## tetragonal rutile tin dioxide, Ag replacing Sn, charge 0, spin 1/2, about C2h symmetry, nucleus: Sn with 6 O at 2.02 to 2.07 Å, 3.74 Å from the atom with the most spin, mean of 2 alike
DD-PBE0 on HSE06 geometries results
remark: the isotropic part lacks core polarization
isotropic ¹¹⁹Sn hyperfine coupling constant A_iso: 82.6 MHz
anisotropic part (A∥ − a)/2 of the ¹¹⁹Sn hyperfine interaction: -4.27 MHz